First-principles data

| formula | space group | system | functional | remark | result | observed |
|---|---|---|---|---|---|---|
| CaSnS₂ (calcium tin sulfide) | P4/mmm | - | r²SCAN | - | formation energy -1.43 eV per atom | - |
| Li₂VI₃F | Immm | - | HSEsol | - | volume 25.7 Å³ per atom | - |
| lutetium orthovanadate | Cmcm | - | PBEsol | - | computed smallest direct gap 3.212 eV | LuVO4 (I41/amd): band gap 3.8 eV (single crystal) |
| InSbSTe₂ | C2/m | - | r²SCAN+D3(BJ) | - | mean electron effective mass 0.26 electron masses | - |
| InAl₅PAs₅ | Pmm2 | - | GFN1-xTB (tight binding) | - | volume 22.2 Å³ per atom | - |
| Zr₃S₂Se₄ | R3 | uniaxial [0001] strain of -1% | r²SCAN+D3(BJ) | - | lattice constant a 6.492 Å; lattice constant c 18.07 Å; density 4.937 g/cm³; mean distance to the nearest neighbour 2.616 Å; shortest distance from Se to its first shell of neighbours 2.685 Å; longest distance from Se to its first shell of neighbours 2.695 Å | - |
| AlNb₄ intermetallic | I4/m | - | optB86b-vdW | - | density of states within about 0.2 eV of the Fermi level 1.208 states/eV per atom | - |
| L12 CrNi3 | Pm-3m | +1% uniaxial strain along [001] | r²SCAN | - | net magnetic moment 0.55 μB per atom | - |
| PbBr₃ (lead bromide) | C2/m | +3.38% shear, axes [100] and [010] | rev-vdW-DF2 | - | computed band gap 1.73 eV | - |
| NbWSe₃Te | P3m1 | - | r²SCAN+D3(BJ) | without LO-TO splitting | highest zone-center phonon frequency 301 cm⁻¹ | - |
| NaIrTe₂ (sodium iridium telluride) | P6₃/mmc | biaxial ε∥ = +0.75%, (0001) plane | PBEsol+SOC | - | computed band gap 0.16 eV | - |
| IrAgCu₂ intermetallic | P2/m | - | PBEsol | without LO-TO splitting | highest zone-center phonon frequency 248 cm⁻¹ | - |